Formula  Space group  Case  Method  Electronic density of states near the Fermi level (within about 0.2 eV) [states/eV per atom]  Total energy per atom referenced to zero strain [meV/atom]  Half-trace of the in-plane stress tensor (compression negative) [GPa]
orthorhombic Pb2Sn5Si3  Imm2  (001) biaxial strain, ε = +1%  DFT (PBEsol)  0.178  1.114  0.588